First-principles data

Y2HfN3 in I4/mmm, Bi substituting for Y, 1 in 10 by r2SCAN-L => D(E) averaged from about 0.4 eV below to about 0.4 eV above EF 0.186 states/eV per atom
(11-20) Co4NiCu2 surface in R3m, #160, 3.7 Å thick layer by WC (remark: doubtful: it includes the strain energy of another functional's geometry) => surface energy per unit area 2.86 J m-2
SrBiO2Br in P21/m, #11 by HSE06 => formation energy from the elements -1.99 eV per atom
Ti2NbMoSe8 in Cm, neutral Se vacancy (site 6 of 8), 24-atom cell by PBEsol+DMFT => largest long-lived d-shell local moment in the paramagnetic state 0.332 μB, highest instantaneous on-site magnetic moment of the d electrons 1.848 μB
Pd4Ge in Cmmm by mBEEF (remark: doubtful: it includes the strain energy of another functional's geometry) => formation energy from the elements -0.42 eV per atom
InGa5Al2P8 in Pm, #6, neutral aluminum-on-gallium antisite defect (AlGa) (site 1 of 5), calculated in a cell of 32 atoms by SOGGA11 => calculated largest energy gap near the Fermi level 0.927 eV, calculated energy separation between the highest filled and lowest empty states 0.927 eV
cadmium germanium nitride (CdGeN2), (010)-oriented slab, about 14 Å thick, orientation given in the ordered crystal's axes, with zinc in place of the outermost cadmium by vdW-DF3-opt2 => calculated electronic band gap 0.99 eV
La2PAs in P4/mmm, (110) surface, 6.0 Å film by HSE06 => calculated electronic band gap 0.46 eV
La2Sn5 in P2/m, #10 by HSE06 => D(E) averaged from about 0.4 eV below to about 0.4 eV above EF 0.389 states/eV per atom
Mn2FePtPd8 in Cm by HSE12s => calculated electronic band gap 0.00 eV
La2Y2PtCu3 in Pmm2, #25 by LDA (remark: doubtful: it includes the strain energy of another functional's geometry) => formation energy from the elements -0.40 eV per atom
HfAlC2 in P4/mmm, neutral C vacancy (next to 4 Al and 2 Hf), 32-atom cell by PBEsol => D(E) averaged from about 0.4 eV below to about 0.4 eV above EF 0.355 states/eV per atom
cinnabar-type mercury(II) selenide, manganese substitutional on mercury (MnHg), sublattice concentration 1/12 by SCAN+rVV10 => net spin magnetisation per cell 5.002 μB, highest spin moment of any atom 4.393 μB
(100) TiRhCu2 surface in I4/mmm, #139, 3.6 Å thick layer by r²SCAN => avg. NN distance rNN 2.409 Å, slab thickness between the outermost nuclei 1.684 Å, shortest nearest-neighbor distance 2.360 Å
thallium(I) hexafluoroarsenate (TlAsF6) in R-3, #148, (11-20) face, 11.3 Å thick layer by r²SCAN => ionization potential 9.06 eV
CaLaAsSe in R3m, (11-20) surface, 12.8 Å film by HSE06 => ionization potential 4.16 eV
(110) La2Fe2P2N surface in C2/m, #12, 3.5 Å thick layer by r²SCAN => D(E) averaged from about 0.2 eV below to about 0.2 eV above EF 0.669 states/eV per atom
Pb2CN2BrCl in Cm, #8 by HSE06 => calculated electronic band gap 3.19 eV
La2Pt3AuSi4 in P-4m2, #115 by r2SCAN+rVV10 => D(E) averaged from about 0.4 eV below to about 0.4 eV above EF 0.406 states/eV per atom
(100) Ni3Al2 surface in Fdd2, #43, 6.3 Å thick layer by EAM (force field) (remark: doubtful: the cells may differ in a second way, such as a distortion that only some of them made, so their differences needn't come from the stated change) => surface energy per unit area 1.85 J m-2
Cd3Zn5S5Se3 in Cm, As substituting for Se (next to 2 Cd and 2 Zn), 1 in 6 by LDA => calculated largest energy gap near the Fermi level 0.696 eV, calculated energy separation between the highest filled and lowest empty states 0.000 eV
(110) Sc5Ag4In surface in P4/mmm, #123, 4.8 Å thick layer by r²SCAN => surface energy per unit area 1.20 J m-2
Ga4NAs3 in Amm2, Si substituting for Ga (next to 2 N), 1 in 16 by HSE06 => D(E) averaged from about 0.4 eV below to about 0.4 eV above EF 0.079 states/eV per atom
(100) GdScGe surface in I4/mmm, #139, 8.4 Å thick layer by PBEsol => D(E) averaged from about 0.2 eV below to about 0.2 eV above EF 1.506 states/eV per atom, spin polarization near EF -4.28 %, highest spin moment of any atom 7.239 μB